compound, symmetry, system, functional, remark, result
Zn₂SSe, "P4̄m2, tetragonal", at a pressure of 4.5 GPa, HSE06, -, lowest optical phonon frequency at Γ (imaginary shown as negative) 59.98 cm^-1
CuAlTe₂, "I4̄2d, tetragonal", (100) plane strained biaxially by -3%, PBEsol, -, lowest optical phonon frequency at Γ (imaginary shown as negative) 51.51 cm^-1
B₄N₃P, "Pm, monoclinic", -, r2SCAN, -, lowest optical phonon frequency at Γ (imaginary shown as negative) 285.7 cm^-1
Zr₃SSe₅, "P3m1, trigonal", -, GFN1-xTB (tight binding), doubtful: it relaxed to a cell whose proportions differ from the given one's by over 8%, lowest optical phonon frequency at Γ (imaginary shown as negative) 18.71 cm^-1
InGa3P4, P3m1, -, r2SCAN+D3(BJ), -, lowest optical phonon frequency at Γ (imaginary shown as negative) 53.41 cm^-1
Cd5SnS4Se2, P-3m1, on the lattice of Pb5SnS4Se2, PET-OMAD-S (machine-learned potential), -, lowest optical phonon frequency at Γ (imaginary shown as negative) -115.5 cm^-1
Sc₂GeSe, "P6₃/mmc, hexagonal", -, MACE-MPA-0 (machine-learned potential), -, lowest optical phonon frequency at Γ (imaginary shown as negative) 75.07 cm^-1
Sn₃Si₅, "R3m, rhombohedral", at a pressure of 2 GPa, r2SCAN, -, lowest optical phonon frequency at Γ (imaginary shown as negative) 49.62 cm^-1
Sn2Pb2S2TeSe, Pm, -1.2% uniaxial strain along [100], r2SCAN+rVV10, -, lowest optical phonon frequency at Γ (imaginary shown as negative) 26.23 cm^-1
Zn2BiSbO6, R-3, -, PBEsol+U+D3(BJ), -, lowest optical phonon frequency at Γ (imaginary shown as negative) 55.10 cm^-1; mean electronic dielectric constant ε∞ 5.107; zero-frequency electronic refractive index (directional average) 2.260; linear birefringence (e-ray index minus o-ray index) 0.108
CoAl₇, "Fm3̄m, cubic", same cell size and shape as CoPd₇, r2SCAN, -, lowest optical phonon frequency at Γ (imaginary shown as negative) 101.6 cm^-1
Ga₃N₂As, "P3m1, trigonal", (101̄0) plane strained biaxially by +2%, r2SCAN, -, lowest optical phonon frequency at Γ (imaginary shown as negative) 48.03 cm^-1
Mg2Cd2ZnTe5, I-4m2, -, PET-MAD-S 1.6 (machine-learned potential), -, "lowest optical phonon frequency at Γ (imaginary shown as negative) 31.20 cm^-1; κl,avg (300 K) 5.022 W/m·K; 300 K lattice thermal conductivity (LTC) transverse to the c axis 5.843 W/m·K; average κL at room temperature (isotopically pure) 5.146 W/m·K"
MoCl₆, "P3̄1m, trigonal", -, HSE06+D3, -, lowest optical phonon frequency at Γ (imaginary shown as negative) 44.98 cm^-1
Hg₂Zn₂S₃Se, "R3m, rhombohedral", -, PET-OMAD-S (machine-learned potential), -, "lowest optical phonon frequency at Γ (imaginary shown as negative) 21.36 cm^-1; κl,avg (300 K) 1.269 W/m·K; 300 K lattice thermal conductivity (LTC) transverse to the c axis 1.645 W/m·K; lattice thermal conductivity parallel to c (300 K) 0.518 W/m·K; average κL at room temperature (isotopically pure) 1.290 W/m·K"
NiRhAl₂, "Fm3̄m, cubic", -, HSE06, -, lowest optical phonon frequency at Γ (imaginary shown as negative) 163.6 cm^-1